Simulation summary

| Formula | System | Functional | Remark | Transition-state Bader charge of the reacting N atom [e] | Transition-state Bader charge of the reacting Cl atom [e] |
|---|---|---|---|---|---|
| amorphous HfO2 with 6.7 OH/nm² | reaction [C6H6N]* + HfCpCl3 → Cl* + [C6H6N]Hf(C5H5)Cl2 (HfCpCl3 = trichloro(cyclopentadienyl)hafnium) at a full inhibitor layer of aniline (bound by aniline + OH* → C6H6N* + H2O; 4.2 per nm²), slab cell with a surface area of 1.19 nm² | r2SCAN+rVV10 | one patch of a glass that a learned potential made | -1.31 | -0.72 |